HCl adsorbed on Ni-terminated δ-Ni2Si(100) (axes b < a < c) precovered with 9.6 SiCl per nm², 1.05 nm² cell
functional: optB88-vdW//rev-vdW-DF2
remark: the same calculation in rev-vdW-DF2 missed its lab check on clean surfaces; an adsorbed state may be short-lived; it binds differently on the clean surface
ΔE_ads relative to the clean surface (positive = weaker adsorption): 0.24 eV

Al(CH3)2 adsorbed on Al-terminated RuAl(100) precovered with 2.5 Me-amd per nm², 1.61 nm² cell, Me-amd: N,N'-dimethylacetamidinate
functional: r2SCAN+rVV10//rev-vdW-DF2
remark: the same calculation in rev-vdW-DF2 missed its lab check on clean surfaces; the clean surface's cell may differ in width
ΔE_ads relative to the clean surface (positive = weaker adsorption): 0.05 eV

CH₃OH on the Ru(101̄5) surface at a 2,4-dimethylpentadienyl precoverage of 1.2 nm⁻², 1.69 nm² cell, dmpd: 2,4-dimethylpentadienyl
functional: optB88-vdW//rev-vdW-DF2
remark: the same calculation in rev-vdW-DF2 missed its lab check on clean surfaces; the clean surface's cell may differ in width
ΔE_ads relative to the clean surface (positive = weaker adsorption): 0.05 eV

(CH₃)₂NNH₂ coadsorbed with EtCp on Rh(111) (EtCp preadsorbed at 1.9 nm⁻²), 1.57 nm² of surface per periodic cell
functional: rev-vdW-DF2
remark: this method missed its lab check on clean surfaces; the clean surface's cell may differ in width
ΔE_ads relative to the clean surface (positive = weaker adsorption): 0.52 eV